Calculations on the Re_Al defect in alpha-alumina (M_tot = 2 μ_B at q = 0, M_tot = 1 μ_B at q = -1) with r²SCAN (remark: a lower electronic state was found; the carrier changes its orbital on the way; such barriers missed their lab check, and real ones can be far lower) yield a Marcus-theory energy barrier to electron capture, initial charge 0 of 0.11 eV.
Calculations on the (In_Si + Cr_i) complex in Si (silicon) (M_tot = 4 μ_B at q = +1, M_tot = 5 μ_B at q = 0) with DD-r²SCAN (remark: the carrier changes its orbital on the way; such barriers missed their lab check, and real ones can be far lower) yield a Marcus-theory energy barrier to electron capture, initial charge +1 of 1.64 eV and a hole capture barrier from Marcus theory (initial charge state 0) of 0.18 eV.
Calculations on the Co_Ga defect in beta-gallium oxide (space group C2/m) (Ga site, CN = 6 (O), d_avg = 2.00 Å, M = 0 μB (q = 0), 1 μB (q = -1), metastable at q = -1) with r²SCAN (remark: the spin is unsure; a lower electronic state was found; a real capture probably passes through an excited state; from an extrapolated curve; such barriers missed their lab check, and real ones can be far lower) yield a Marcus-theory energy barrier to electron capture, initial charge 0 of 0.22 eV.
Calculations on the Os_In defect in bixbyite indium oxide (space group Ia-3) (In site, CN = 6 (O), d_avg = 2.18 Å, M = 2 μB (q = +3), 3 μB (q = +2), metastable at q = +3) with r²SCAN (remark: one charge would lose its carrier to a band; the host also self-traps holes; from an extrapolated curve; such barriers missed their lab check, and real ones can be far lower) yield a hole capture barrier from Marcus theory (initial charge state +2) of 0.21 eV.
Calculations on interstitial Si in 3C-SiC (space group F-43m) (net spin 1 μB at charge +3 and 2 μB at charge +2) with HSE (remark: the spin is unsure; the carrier changes its orbital on the way; depends on the cell's size; such barriers missed their lab check, and real ones can be far lower) yield a Marcus-theory energy barrier to electron capture, initial charge +3 of 0.28 eV.
With r²SCAN, we obtain for Ge on Ga's site next to interstitial N in wurtzite GaN (space group P63mc) (net spin 2 μB at charge +2 and 1 μB at charge +1) (remark: the pair isn't bound at some charges; the carrier changes its orbital on the way; such barriers missed their lab check, and real ones can be far lower) a Marcus-theory energy barrier to electron capture, initial charge +2 of 0.30 eV, a classical h⁺ capture barrier (CCD curve crossing, q_initial = +1) of 0.00 eV and a hole capture barrier from Marcus theory (initial charge state +1) of 0.00 eV.
With HSE, we obtain for the Be_Zr defect in monoclinic zirconia (space group P21/c) (net magnetization 0 μB (q = 0), 1 μB (q = -1), metastable geometry for q = -1) (remark: it has rearranged away from the named sites; the same atoms are lower as another defect; one charge is never the lowest (negative U); one vibration describes it poorly; the host also self-traps holes; from an extrapolated curve; such barriers missed their lab check, and real ones can be far lower) a hole capture barrier from Marcus theory (initial charge state -1) of 0.15 eV.
Calculations on vanadium at the boron position in BN (boron nitride) (space group F-43m) (M_tot = 2 μ_B at q = 0, M_tot = 3 μ_B at q = -1) with HISS (remark: such barriers missed their lab check, and real ones can be far lower) yield a Marcus-theory energy barrier to electron capture, initial charge 0 of 0.01 eV.
With r²SCAN, we obtain for the Fe_Ti defect in anatase titanium dioxide (M_tot = 3 μ_B at q = +1, M_tot = 4 μ_B at q = 0) (remark: the same atoms are lower as another defect; the host also self-traps holes; such barriers missed their lab check, and real ones can be far lower) a hole capture barrier from Marcus theory (initial charge state 0) of 0.00 eV.
With HSE, we obtain for the (N_O + Sn_In) complex in InGaZnO4 (IGZO) (space group P2/m) (ordered cations, In-site coordination 6 O (2.19 Å mean) and O-site coordination 3 In + 1 Zn (2.12 Å mean), magnetic moment 2 μB at charge +2 and 1 μB at charge +1, metastable structure in charge state +1) (remark: one charge is never the lowest (negative U); the pair isn't bound at some charges; such barriers missed their lab check, and real ones can be far lower) a Marcus-theory energy barrier to electron capture, initial charge +2 of 0.83 eV, a classical h⁺ capture barrier (CCD curve crossing, q_initial = +1) of 0.07 eV and a hole capture barrier from Marcus theory (initial charge state +1) of 0.08 eV.
Calculations on the Ir_Al defect in AlN (aluminum nitride) (M_tot = 3 μ_B at q = -1, M_tot = 2 μ_B at q = -2) with r²SCAN (remark: such barriers missed their lab check, and real ones can be far lower) yield a Marcus-theory energy barrier to electron capture, initial charge -1 of 0.01 eV and a hole capture barrier from Marcus theory (initial charge state -2) of 1.79 eV.
Calculations on the (Al_Hf + Al_Hf) complex in monoclinic hafnium oxide (net magnetization 1 μB (q = -1), 0 μB (q = -2), metastable geometry for q = -1) with HSE (remark: one charge is never the lowest (negative U); from an extrapolated curve; such barriers missed their lab check, and real ones can be far lower) yield a Marcus-theory energy barrier to electron capture, initial charge -1 of 1.90 eV.